DFT results

When intermetallic TiCo (Pm3̄m, #221) (+2% (110) biaxial strain, out-of-plane dimension fixed) is calculated with DFT (PBEsol), the average nearest-neighbour interatomic distance is 2.563 Å, the shortest Co–X distance (X in the first shell) is 2.563 Å and the largest Co–ligand distance in the first coordination shell is 2.597 Å.

When intermetallic Fe₃Pt (P2/m, #10) (in the unit cell of Fe₃Ni) is calculated with DFT (PBEsol), the average nearest-neighbour interatomic distance is 2.392 Å and the ⟨d⟩ from the Pt site to its 8 NNs is 2.469 Å.

We ran HSE06 hybrid DFT on Rb₂TeBr₂Cl₂I₂ (C2/m, #12) (uniaxially strained by -4.5% along [010], zero transverse strain) and found that its average nearest-neighbour interatomic distance is 2.851 Å, its shortest I–X distance (X in the first shell) is 2.916 Å and its largest I–ligand distance in the first coordination shell is 2.916 Å.

When Sc₄SnSe₃ (scandium tin selenide) (Cmmm, #65) (-2.25% (010) biaxial strain, out-of-plane dimension fixed) is calculated with r2SCAN meta-GGA, the average nearest-neighbour interatomic distance is 2.713 Å, the shortest Sc–X distance (X in the first shell) is 2.675 Å and the largest Sc–ligand distance in the first coordination shell is 2.816 Å.

We ran r2SCAN meta-GGA on B19 TiPt (+2% (100) biaxial strain, out-of-plane dimension fixed) and found that its average nearest-neighbour interatomic distance is 2.754 Å, its shortest Pt–X distance (X in the first shell) is 2.754 Å and its largest Pt–ligand distance in the first coordination shell is 2.960 Å.

We ran HSE06 hybrid DFT on TiSiO₄ (P2₁, #4) (in the unit cell of SiGeO₄) and found that its average nearest-neighbour interatomic distance is 1.689 Å and its ⟨d⟩ from the Ti site to its 4 NNs is 1.800 Å.

When Fe₂TeSeS₂ (Pm, #6) (+3% (100) biaxial strain, out-of-plane dimension fixed) is calculated with r2SCAN meta-GGA, the average nearest-neighbour interatomic distance is 2.357 Å, the shortest Se–X distance (X in the first shell) is 2.417 Å and the largest Se–ligand distance in the first coordination shell is 2.607 Å.

When BaAg2AlSe4 (I-42m) (on the lattice of BaAg2InSe4) is calculated with r2SCAN meta-GGA, the average nearest-neighbour interatomic distance is 2.619 Å and the ⟨d⟩ from the Al site to its 4 NNs is 2.415 Å.

When SrPbF₆ (strontium lead fluoride) (R3̄, #148) (in the unit cell of BaPbF₆) is calculated with r2SCAN meta-GGA, the average nearest-neighbour interatomic distance is 2.176 Å and the ⟨d⟩ from the Sr site to its 12 NNs is 2.821 Å.

When Rh₅Ge (rhodium germanide) (C2/m, #12) (+3% (001) biaxial strain, out-of-plane dimension fixed) is calculated with r2SCAN meta-GGA, the average nearest-neighbour interatomic distance is 2.704 Å, the shortest Ge–X distance (X in the first shell) is 2.696 Å and the largest Ge–ligand distance in the first coordination shell is 2.791 Å.

We ran r2SCAN meta-GGA on BaSr₂Ti₃O₉ (barium strontium titanium oxide) (P4/mmm, #123) (+1% (100) biaxial strain, out-of-plane dimension fixed) and found that its average nearest-neighbour interatomic distance is 2.137 Å, its shortest Sr–X distance (X in the first shell) is 2.762 Å and its largest Sr–ligand distance in the first coordination shell is 2.801 Å.

We ran DFT (PBEsol) on VMnAl2 (P4/mmm) (+3% biaxial strain in the (001) plane, other dimensions held) and found that its average nearest-neighbour interatomic distance is 2.656 Å, its shortest Mn–X distance (X in the first shell) is 2.621 Å and its largest Mn–ligand distance in the first coordination shell is 2.772 Å.

We ran HSE06 hybrid DFT on chalcopyrite ZnSnP₂ (I4̄2d, #122) (+3% (110) biaxial strain, out-of-plane dimension fixed) and found that its average nearest-neighbour interatomic distance is 2.465 Å, its shortest P–X distance (X in the first shell) is 2.439 Å and its largest P–ligand distance in the first coordination shell is 2.563 Å.

When hexagonal La₂O₂S (+4.5% (0001) biaxial strain, out-of-plane dimension fixed) is calculated with r2SCAN meta-GGA, the average nearest-neighbour interatomic distance is 2.516 Å, the shortest O–X distance (X in the first shell) is 2.358 Å and the largest O–ligand distance in the first coordination shell is 2.528 Å.

When BiOF (R-3m) (+4.5% shear strain between [1-100] and [0001]) is calculated with HSE06+D3, the average nearest-neighbour interatomic distance is 2.295 Å, the shortest F–X distance (X in the first shell) is 2.470 Å and the largest F–ligand distance in the first coordination shell is 3.071 Å.

We ran DFT (PBEsol) on Sc2Ru3Co (R-3m) (+2% uniaxial strain along [0001], other dimensions held) and found that its average nearest-neighbour interatomic distance is 2.681 Å, its shortest Sc–X distance (X in the first shell) is 2.971 Å and its largest Sc–ligand distance in the first coordination shell is 3.111 Å.

We ran r2SCAN meta-GGA on In₂Al₃AsSb₄ (R3m, #160) (in the unit cell of In₂Ga₃AsSb₄) and found that its average nearest-neighbour interatomic distance is 2.635 Å and its ⟨d⟩ from the Al site to its 4 NNs is 2.658 Å.

When CaBaTi₂O₆ (calcium barium titanium oxide) (P4mm, #99) (in the unit cell of CaPbTi₂O₆) is calculated with r2SCAN meta-GGA (remark: doubtful), the average nearest-neighbour interatomic distance is 2.019 Å.

We ran DFT (PBEsol) on intermetallic La₂Pd₂Sn (P4/mbm, #127) (in the unit cell of U₂Pd₂Sn) and found that its average nearest-neighbour interatomic distance is 2.788 Å and its ⟨d⟩ from the La site to its 6 NNs is 2.923 Å.

We ran DFT (PBEsol) on ordered Zr₀.₇₅Hf₀.₂₅O₂ (Pmm2, #25) (under +1.5% shear between [100] and [010]) and found that its average nearest-neighbour interatomic distance is 2.070 Å, its shortest Hf–X distance (X in the first shell) is 2.062 Å and its largest Hf–ligand distance in the first coordination shell is 2.062 Å.

We ran HSE06 hybrid DFT on AgZnNbO₄ (silver zinc niobium oxide) (I4̄, #82) (+1.5% (001) biaxial strain, out-of-plane dimension fixed) and found that its average nearest-neighbour interatomic distance is 1.948 Å, its shortest Ag–X distance (X in the first shell) is 2.441 Å and its largest Ag–ligand distance in the first coordination shell is 2.441 Å.

We ran r2SCAN meta-GGA on Ru₂Ni₃Al₃Si₂ (ruthenium nickel aluminum silicide) (Amm2, #38) (+3% (001) biaxial strain, out-of-plane dimension fixed) and found that its average nearest-neighbour interatomic distance is 2.472 Å, its shortest Al–X distance (X in the first shell) is 2.519 Å and its largest Al–ligand distance in the first coordination shell is 3.010 Å.

When Nd₂CuO₄ (neodymium copper oxide) (I4/mmm, #139) (in the unit cell of Dy₂CuO₄) is calculated with DFT (PBEsol), the average nearest-neighbour interatomic distance is 2.114 Å and the ⟨d⟩ from the Nd site to its 4 NNs is 2.262 Å.

We ran r2SCAN meta-GGA on intermetallic AgNi₈In₃ (R3m, #160) (in the unit cell of AgCu₈In₃) and found that its average nearest-neighbour interatomic distance is 2.588 Å and its first-shell ⟨d⟩ at the Ni site is 2.593 Å.

We ran HSE06 hybrid DFT on Cu₄ZnCdSn₂S₈ (C2, #5) (+2% (001) biaxial strain, out-of-plane dimension fixed) and found that its average nearest-neighbour interatomic distance is 2.389 Å, its shortest Sn–X distance (X in the first shell) is 2.426 Å and its largest Sn–ligand distance in the first coordination shell is 2.457 Å.

When Mg2Cd4Se2S3Te (Cm) (+5.4% shear strain between [100] and [010]) is calculated with HSE06 hybrid DFT, the average nearest-neighbour interatomic distance is 2.546 Å, the shortest Se–X distance (X in the first shell) is 2.584 Å and the largest Se–ligand distance in the first coordination shell is 2.680 Å.

We ran DFT (PBEsol) on intermetallic NiAg₃ (P4/nmm, #129) (in the unit cell of NiPt₃) and found that its average nearest-neighbour interatomic distance is 2.598 Å and its first-shell ⟨d⟩ at the Ag site is 2.762 Å.

We ran r2SCAN meta-GGA on Zr₅GaGe₂ (zirconium gallium germanide) (I4/mcm, #140) (in the unit cell of Zr₅GaSn₂) and found that its average nearest-neighbour interatomic distance is 2.876 Å and its ⟨d⟩ from the Ge site to its 10 NNs is 3.064 Å.

When RaAs₂O₆ (P3̄1m, #162) (uniaxially strained by +2.4% along [11̄00], zero transverse strain) is calculated with HSE06 hybrid DFT, the average nearest-neighbour interatomic distance is 1.946 Å, the shortest Ra–X distance (X in the first shell) is 2.754 Å and the largest Ra–ligand distance in the first coordination shell is 2.781 Å.

We ran r2SCAN meta-GGA on In6P4AsSb (P3m1) (-3% biaxial strain in the (0001) plane, other dimensions held) and found that its average nearest-neighbour interatomic distance is 2.553 Å, its shortest In–X distance (X in the first shell) is 2.529 Å and its largest In–ligand distance in the first coordination shell is 2.786 Å.

We ran r2SCAN meta-GGA on RhSn2 (I4/mcm) (+2% biaxial strain in the (001) plane, other dimensions held) and found that its average nearest-neighbour interatomic distance is 2.844 Å, its shortest Rh–X distance (X in the first shell) is 2.844 Å and its largest Rh–ligand distance in the first coordination shell is 2.864 Å.

When ZnO (R3m) (on the lattice of MgO) is calculated with r2SCAN meta-GGA, the average nearest-neighbour interatomic distance is 1.972 Å and the ⟨d⟩ from the Zn site to its 4 NNs is 1.972 Å.